Computed values

the aqueous MoO2(OH)-OMoO2OH + HCl reaction (Mo–O cleavage, MoO3 cluster model) (3 additional explicit water molecules, 1 M preassociated etchant, incoming ligand binds to the metal first) was studied in ωB97M-V/SMD//B3LYP-D4 (remark: this method missed its lab check; the change with temperature is unreliable; the metal has fewer neighbors than in many solids, so may react far more easily than its film; the metal may hold too few waters; ωB97M-V's barriers on metals are below measured ones; forms with a further bridge, which can be much lower, were left out), where its maximum Gibbs energy rise from the reactants or any minimum to a later transition state at 80 °C equals 41.2 kJ/mol and its log₁₀(k_TST/s⁻¹) per bond (80 °C, [preassociated etchant] = 1 M) equals 6.8.